First-principles data

According to r2SCAN+rVV10, monoclinic BiInSe2 [#12] has an average volume per atom of 30.1 A^3/atom.

According to r2SCAN+rVV10, monoclinic InRe4C14O14I3 [#15] has a K_0 of 10 GPa.

According to r2SCAN, rhombohedral Zr2FeCo3 [#166] has a mean formation energy of a set of vacancies of 1.90 eV.

At the r2SCAN level, the (130) facet of orthorhombic Mo3NiB3 [#63] (nonmagnetic calculation) shows a γ_surf of 3.04 J/m^2.